PBEsol run on SbInSeTe2, nanosheet (remark: doubtful) finished: conduction band minimum below the vacuum level = 4.32 eV